According to r2SCAN, a Co atom occupying a Si lattice site (Co_Si) (next to 4 Si) in GeSi2 (Pmna) (1 in 16) (remark: doubtful) has a net spin moment of the cell of 0.110 μB and a largest spin moment on one atom of 0.117 μB.